r2SCAN run on Zr5Te4 (space group I4/m) finished: mean atoms-in-molecules (AIM) charge on Zr = 1.02 e, mean atoms-in-molecules (AIM) charge on Te = -1.27 e
r2SCAN run on GdOF (space group P4/nmm) finished: mean atoms-in-molecules (AIM) charge on Gd = 2.21 e, mean atoms-in-molecules (AIM) charge on O = -1.37 e, mean atoms-in-molecules (AIM) charge on F = -0.84 e
r2SCAN run on RuMn4Ta (space group F-43m) finished: mean atoms-in-molecules (AIM) charge on Ta = 1.01 e, mean atoms-in-molecules (AIM) charge on Mn = -0.05 e, mean atoms-in-molecules (AIM) charge on Ru = -0.83 e
r2SCAN run on V3CaSb4 (space group Fmmm) finished: mean atoms-in-molecules (AIM) charge on Ca = 1.39 e, mean atoms-in-molecules (AIM) charge on V = 0.75 e, mean atoms-in-molecules (AIM) charge on Sb = -0.91 e
r2SCAN run on GaZn2Ag2 (space group C2/c) finished: mean atoms-in-molecules (AIM) charge on Ag = -0.24 e, mean atoms-in-molecules (AIM) charge on Zn = 0.20 e, mean atoms-in-molecules (AIM) charge on Ga = 0.08 e
r2SCAN run on ordered SnAs0.8P0.2 (space group I4/mmm) finished: mean atoms-in-molecules (AIM) charge on Sn = 0.78 e, mean atoms-in-molecules (AIM) charge on As = -0.74 e, mean atoms-in-molecules (AIM) charge on P = -0.92 e
r2SCAN+rVV10 run on Tl2RbF3 (space group Pmc21) finished: mean atoms-in-molecules (AIM) charge on Rb = 0.89 e, mean atoms-in-molecules (AIM) charge on Tl = 0.76 e, mean atoms-in-molecules (AIM) charge on F = -0.81 e
r2SCAN+rVV10 run on Ga2Ca3Sb4 (space group C2/c) finished: mean atoms-in-molecules (AIM) charge on Ca = 1.42 e, mean atoms-in-molecules (AIM) charge on Ga = 0.33 e, mean atoms-in-molecules (AIM) charge on Sb = -1.24 e
r2SCAN+rVV10 run on CaGa2Br8 (space group C2/m) finished: mean atoms-in-molecules (AIM) charge on Ca = 1.57 e, mean atoms-in-molecules (AIM) charge on Ga = 1.40 e, mean atoms-in-molecules (AIM) charge on Br = -0.55 e
r2SCAN run on GaFeV2 (space group F-43m) finished: mean atoms-in-molecules (AIM) charge on V = 0.58 e, mean atoms-in-molecules (AIM) charge on Fe = -0.61 e, mean atoms-in-molecules (AIM) charge on Ga = -0.55 e
r2SCAN run on PtIrTi2 (space group Cmmm) finished: mean atoms-in-molecules (AIM) charge on Ti = 1.47 e, mean atoms-in-molecules (AIM) charge on Ir = -1.50 e, mean atoms-in-molecules (AIM) charge on Pt = -1.44 e
r2SCAN run on Ga3PtY2 (space group Cm) finished: mean atoms-in-molecules (AIM) charge on Y = 1.68 e, mean atoms-in-molecules (AIM) charge on Pt = -1.82 e, mean atoms-in-molecules (AIM) charge on Ga = -0.51 e
r2SCAN+U+rVV10 run on MnTl2CsCl5 (space group I4/mcm) finished: mean atoms-in-molecules (AIM) charge on Cs = 0.86 e, mean atoms-in-molecules (AIM) charge on Tl = 0.75 e, mean atoms-in-molecules (AIM) charge on Mn = 1.39 e, mean atoms-in-molecules (AIM) charge on Cl = -0.75 e
r2SCAN+rVV10 run on C4H6S4 (space group P21/c) finished: mean atoms-in-molecules (AIM) charge on C = -0.36 e, mean atoms-in-molecules (AIM) charge on H = 0.08 e, mean atoms-in-molecules (AIM) charge on S = 0.24 e
r2SCAN+rVV10 run on ordered GeTe0.875Se0.125 (space group R3m) finished: mean atoms-in-molecules (AIM) charge on Ge = 0.43 e, mean atoms-in-molecules (AIM) charge on Te = -0.40 e, mean atoms-in-molecules (AIM) charge on Se = -0.67 e
r2SCAN run on RuNb4Ta4 (space group I4/mmm) finished: mean atoms-in-molecules (AIM) charge on Ta = 0.23 e, mean atoms-in-molecules (AIM) charge on Nb = 0.11 e, mean atoms-in-molecules (AIM) charge on Ru = -1.39 e
r2SCAN run on LaNi4P2 (space group P42/mnm) finished: mean atoms-in-molecules (AIM) charge on La = 1.49 e, mean atoms-in-molecules (AIM) charge on Ni = 0.03 e, mean atoms-in-molecules (AIM) charge on P = -0.81 e
r2SCAN run on FeTa2B2 (space group P4/mbm) finished: mean atoms-in-molecules (AIM) charge on Ta = 1.35 e, mean atoms-in-molecules (AIM) charge on Fe = -0.12 e, mean atoms-in-molecules (AIM) charge on B = -1.29 e
r2SCAN run on Y8C5 (space group C2/m) finished: mean atoms-in-molecules (AIM) charge on Y = 1.47 e, mean atoms-in-molecules (AIM) charge on C = -2.36 e
r2SCAN run on RhPtGa4 (space group I41/amd) finished: mean atoms-in-molecules (AIM) charge on Rh = -1.09 e, mean atoms-in-molecules (AIM) charge on Pt = -1.34 e, mean atoms-in-molecules (AIM) charge on Ga = 0.61 e
r2SCAN run on Sr2ScAlO5 (space group Ima2) finished: mean atoms-in-molecules (AIM) charge on Sr = 1.60 e, mean atoms-in-molecules (AIM) charge on Sc = 2.07 e, mean atoms-in-molecules (AIM) charge on Al = 2.55 e, mean atoms-in-molecules (AIM) charge on O = -1.56 e
r2SCAN+rVV10 run on AuIrBa4Br2 (space group P2/m) finished: mean atoms-in-molecules (AIM) charge on Ba = 1.23 e, mean atoms-in-molecules (AIM) charge on Ir = -1.87 e, mean atoms-in-molecules (AIM) charge on Au = -1.32 e, mean atoms-in-molecules (AIM) charge on Br = -0.87 e
r2SCAN run on Au3P (space group Pmmn) finished: mean atoms-in-molecules (AIM) charge on Au = -0.04 e, mean atoms-in-molecules (AIM) charge on P = 0.11 e
r2SCAN+U run on TlCeC2O6 (space group C2/c) finished: mean atoms-in-molecules (AIM) charge on Tl = 0.85 e, mean atoms-in-molecules (AIM) charge on Ce = 2.30 e, mean atoms-in-molecules (AIM) charge on C = 2.36 e, mean atoms-in-molecules (AIM) charge on O = -1.31 e